Calculated properties

Formula; Space group; Case; Method; Remark; Result
Sr2SnP2; Immm; -; r²SCAN; -; mean density of states in a window of roughly ±0.2 eV centred on E_F 0.279 states/eV per atom
ScTiPd6; P4/mmm, No. 123; (001) in-plane biaxial strain of +1%; TPSS; -; calculated VBM–CBM gap 0.00 eV
Nb2Mo3Se10; Cm; -2.4% biaxial strain in the (001) plane; GFN1-xTB (tight binding); doubtful: it relaxed to a cell whose proportions differ from the given one's by over 8%; volume per atom 18.0 Å³/atom
Mg3Cd3S4Se2; P3m1, No. 156; +3% equibiaxial strain in (0001), other strain components zero; GLLB-SC; -; directional harmonic mean hole mass ⟨1/m_h*⟩⁻¹ 0.580 mₑ
NbCrPt6; P-6m2; -; r²SCAN; doubtful: two programs disagree under PBEsol; mean density of states in a window of roughly ±0.2 eV centred on E_F 0.847 states/eV per atom
Mg3MoN4; Pmn2_1, No. 31; (010) in-plane biaxial strain of -0.75%; MS-B86bl; doubtful; electron effective mass 2.04 mₑ
ordered Ga0.25Sc0.25Al0.5N; I-4m2, No. 119; -; MACE-MPA-0 (machine-learned potential); -; bulk modulus 213 GPa
HfSn2O6; P-31m, No. 162; -; DFT-LDA; -; calculated VBM–CBM gap 2.85 eV
Ca2CdO3; P-3m1, No. 164; -; GGA-PBEsol; -; "directional harmonic mean hole mass ⟨1/m_h*⟩⁻¹ 0.793 mₑ; Hill shear modulus 63.01 GPa; Young's modulus (Voigt–Reuss–Hill average) 161.7 GPa; elastic stiffness coefficient c11 217.7 GPa; elastic stiffness coefficient c12 82.06 GPa"
RuAs4; C222_1, No. 20; -; r2SCAN+D3(BJ); -; calculated minimum direct band gap 0.732 eV
Ba5Ga6; P-6m2, No. 187; -; GGA-PBEsol; -; E_form -0.44 eV atom⁻¹
monoclinic BaBiO3; C2/m, No. 12; -; rSCAN; doubtful: it includes the strain energy of another functional's geometry; E_form -2.05 eV atom⁻¹
Sr2GaSe4; P2_1/c, No. 14; -; r²SCAN; -; bulk modulus 35 GPa
Fe8Co4PbGe3; P-43m, No. 215; -; r²SCAN; -; volume per atom 12.2 Å³/atom
TiFe2Ga; P4/mmm; -; GGA-PBEsol; -; E_form -0.40 eV atom⁻¹
CoPd5; Cmmm, No. 65; magnetic ordering: UUD; DFT-LDA; -; maximum local spin moment 2.141 μ_B
CsCaBi; P4/nmm, No. 129; under 3 GPa; DFT-LDA; -; bulk modulus 33 GPa
Zn7S5Se2; C2/m; -; optB88-vdW; -; mean density of states in a window of roughly ±0.4 eV centred on E_F 0.211 states/eV per atom
Nb4Co3Ni3Ga2; Pm; -; r²SCAN; -; "ρ_calc 9.116 g/cm3; average nearest-neighbor distance 2.480 Å; lattice constant a 4.842 Å; length of lattice vector b 7.674 Å; unit-cell parameter c 4.867 Å; β angle of the conventional unit cell 119.5 degrees"
Ru2Te; P6_3/mmc, No. 194; -; SevenNet-l3i5 (machine-learned potential); -; minimum optical phonon frequency ω_min at the Γ point (imaginary modes negative) 88.25 cm⁻¹
RbCrTeO6; P312; -; GGA-PBEsol; -; "lattice constant a 5.122 Å; unit-cell parameter c 6.231 Å; ρ_calc 4.235 g/cm3; average nearest-neighbor distance 1.986 Å; min. Te–1NN distance 1.951 Å; largest Te–ligand distance in the first coordination shell 1.951 Å"
Ti2VPd12; I4/m, No. 87; -; SevenNet-0 (machine-learned potential); -; bulk modulus 175 GPa
Co3Ag2Cu2; C2/m; -; SOGGA; -; "mean density of states in a window of roughly ±0.2 eV centred on E_F 0.780 states/eV per atom; near-E_F spin polarization -57.80 %; maximum local spin moment 1.630 μ_B"
ZrPt4Se8Te2; P3m1, No. 156; -; HSE06+D3(BJ); -; mean density of states in a window of roughly ±0.4 eV centred on E_F 0.205 states/eV per atom